Computed values

* Mo at the Rh/TiN coincidence phase boundary with (111) planes facing each other and Ti-terminated TiN, one solute per 1.00 nm² of interface, lattice-matched at 16:13 surface cells with a 13.9° twist, mismatch strain of -0.4% and -0.4% taken up by TiN: DFT-r2SCAN (remark: not checked against measurements; an idealized interface, with no sites tried inside the TiN; the conductor would break within itself first) E<sub>seg</sub>^FS, solute from a bulk substitutional site in Rh to the TiN fracture surface (negative = binding) 2.98 eV
* dissociation of adsorbed CHCHCHCHCHC into adsorbed CHCCHCHCHC and adsorbed H on the Ru/Si-terminated (110) surface of CsCl-type RuSi: harmonic transition-state theory on r²SCAN+rVV10//rev-vdW-DF2 (remark: the same calculation in rev-vdW-DF2 missed its lab check on barriers; the barrier may be too low, as DFT didn't follow the whole path) lg(k<sub>fwd</sub>/s⁻¹) at 200 °C 3.8, lg(k<sub>fwd</sub>/s⁻¹) at 300 °C 5.5, lg(k<sub>fwd</sub>/s⁻¹) at 400 °C 6.7, log10(k<sub>rev</sub>/s⁻¹) at 300 °C, per site at unit coverages 5.6
* bare wz-ZnO(10-10), reaction Zn* + Hacnac(g) → Zn(acnac)* + H* (on O) (acnac = 4-iminopent-2-en-2-olate) at a top Zn atom (originally bonded to 3 O), surface unit cell of 1.34 nm²: RPBE//r²SCAN+rVV10 (remark: not checked against measurements) reaction energy ΔE for taking up the ligand -0.91 eV
* S at the Σ = 9 (221)[1-10] symmetric tilt grain boundary in fcc Ir, substitutional at Ir site, 1.13 solute atoms/nm²: LAK + Landauer transport (remark: the same calculation in r2SCAN missed its lab check on pure metals' clean boundaries; may not be converged) ΔRA relative to the clean boundary 0.052 fΩ m², areal resistance 0.726 fΩ m², mean electron reflection probability 58.3 %, Landauer conductance divided by cross-sectional area 0.8025 ×10¹⁵ S/m²
* HfF<sub>4</sub> on dried a-SiO<sub>2</sub>, free OH density 1.4 × 10¹⁴ cm⁻², with strained, exposed Si, molecular adsorption, coverage 0.69 nm⁻²: r²SCAN+rVV10 (remark: partly dissociated, with a bond stretched by over 18%; one small patch, and a learned potential made the glass; the surface is metastable, as it has a lower form; at best metastable, as a reacted form is lower in r2SCAN+rVV10) total Bader charge summed over the adsorbate atoms, net of nuclear charge -0.18 e, vacuum-level change caused by the adsorbate -0.01 eV
* polar orthorhombic (Pca21) Hf0.5Zr0.5O2 with Y on 12.5% of the cation sites and Nb on 12.5% of the cation sites, stress-free, one quasi-random Hf12Zr12Y4Nb4O64 cell: DFT-HSE06 (remark: not checked against measurements) calculated band gap (counting any defect levels) 4.69 eV
* one Ge dopant at a first-layer Mo lattice site of the Mo(100) slab: rev-vdW-DF2 (remark: this method missed its lab check on pure metals) E<sub>sub</sub> (Ge replacing Mo, solid Ge and Mo as references) -1.77 eV, seg. energy (ref. like site at depth 4.6 Å, negative favors this site) -2.20 eV
* hexagonal Ru (space group P6<sub>3</sub>/mmc), platinum on the ruthenium site at the prism-plane a-type edge dislocation, slip vector 1/3⟨11-20⟩, slip plane (1-100), dislocation line parallel to [0001], linear defect density 1 per 8.5 Å: DFT-PBEsol (remark: the same calculation in r2SCAN missed its lab check in other metals) dislocation binding energy E<sub>b</sub> (E<sub>b</sub> > 0 means attraction) 0.51 eV
* rock salt AlN with Mg on 4.17% of the cation sites and Ta on 2.08% of the cation sites, stress-free, one quasi-random Al45Mg2TaN48 cell: DFT-PBEsol (remark: the same calculation in HSE06 missed its lab check) calculated band gap (counting any defect levels) 2.13 eV
* CO<sub>2</sub> surface species on a RuAl(100) slab with aluminum termination: optB88-vdW//rev-vdW-DF2 (remark: the same calculation in rev-vdW-DF2 missed its lab check on binding energies) free energy of adsorption with harmonic vibrational contributions at 200 °C and 10 Pa -0.47 eV, free energy of adsorption with harmonic vibrational contributions at 300 °C and 10 Pa -0.22 eV, free energy of adsorption with harmonic vibrational contributions at 400 °C and 10 Pa 0.03 eV
* a-InGaZnO<sub>4</sub>, Zn atom (bonded to 5 O; 2.62 Å from the defect) at interstitial H (charge -1; as a hydroxyl; nearest metals Zn at 2.5 Å, Zn at 2.6 Å, In at 2.6 Å, In at 2.8 Å and Ga at 2.9 Å): DFT-r2SCAN (remark: such values missed their lab check; a learned potential made the glass; metals trap two of the electrons, and in HSE06 such forms are almost never as stable as charge +1; includes a lasting rearrangement of the glass) ⁶⁷Zn NQCC (C_Q) -6.2 MHz, η<sub>Q</sub> 0.41
* the first transition state in the aqueous cleavage of the Si-O bond of SiF2-O in the ring SiF2O(SiH2O)2 (a cluster model of strained SiO2) by OH⁻, 3 further explicit waters, etchant at 1 mol/L, associative path; at this point: Si-O forms and H transfer: ωB97M-V/SMD//B3LYP-D4 WBI(Si–O_leaving) 0.76, IAO atomic charge at the Si centre 2.05 e, IAO charge on the leaving O -1.02 e, WBI(Si–O, forming) 0.05
* clean (111) facet of Cu, dichlorobis(cyclopentadienyl)hafnium adsorbed on a full inhibitor layer of butanethiol (bound by BuSH → C4H9S* + ½ H2; 6.1 per nm²), less one molecule per cell,, 1.48 nm² surface unit cell: rev-vdW-DF2//r²SCAN+rVV10 (remark: not checked against measurements) adsorption energy of the intact molecule, negative when bound -0.53 eV
* low-k organosilicate glass (SiCOH) with a 1:1 CH3:Si ratio (Si<sub>22</sub>C<sub>22</sub>O<sub>33</sub>H<sub>66</sub> supercell), one H2O molecule, at the bottleneck of one simulation cell, centered 1.71 Å from the nearest atom of the unperturbed glass, shortest guest–host contact H···O 1.87 Å: rev-vdW-DF2 on r²SCAN+rVV10 geometries (remark: not checked against measurements; the glass is a bond-switching model; a lower path may be missing) permeation activation energy E<sub>P</sub> (maximum along the most favorable pathway through the glass, measured from the free gas) -0.03 eV, migration energy E<sub>m</sub> (deepest site to the peak of the lowest-barrier path across the glass) 0.48 eV
* the gas-phase reaction Ga(NMe2)3 + HF → GaF(NMe2)2 + HNMe2: ωB97M(2)//PBE0-D3(BJ) (remark: not checked against measurements; the reactants first form a complex; the barrier from the reactants' complex may be much higher) ΔH‡ (298 K), one step, relative to separated reactants -42.0 kJ/mol
* substitution step from [Sb(OH)<sub>4</sub>]⁻ to [SbF(OH)<sub>3</sub>]⁻ in water (HF consumed, H<sub>2</sub>O released): ωB97M-V/SMD//B3LYP-D4 with no outer waters (remark: not checked against measurements, and ωB97M-V/SMD's mean absolute error on binding constants is 8.1 log units) log10 equilibrium constant (25 °C) 12.1, standard reaction Gibbs energy at 25 °C -68.9 kJ/mol